Al6P3As2Sb (space group C2), +1.2% shear strain between [010] and [001] | GGA-PBE | calculated smallest direct gap: 1.149 eV